Task: estimate the DFT-r2SCAN result for the Σ5 (210)[001] symmetric tilt grain boundary in rock-salt TiN (remark: not checked against measurements).
Answer: work of separation into two free surfaces 2.73 J/m2

Task: estimate the DFT-r2SCAN result for an O atom (bonded to 2 In and 1 Ga; to 3 In and 1 Ga without the defect; 2.82 Å from the defect) at an O vacancy holding one H (charge +1; as H on metal; the missing O was bonded to 1 In and 2 Ga; nearest metals Ga at 1.8 Å, Ga at 2.2 Å, In at 2.3 Å, In at 3.2 Å and Ga at 3.2 Å) in amorphous In-Ga-O with In:Ga = 3:1 (remark: not checked against measurements; a learned potential made the glass; without the cell's charged background, about 0.2 eV higher per unit of positive charge; with the core hole its sign may differ).
Answer: O 1s binding energy shift without final-state effects, relative to the O average in the defect-free film 0.42 eV and initial-state O 1s core-level binding energy shift relative to the same atom in the defect-free structure -0.03 eV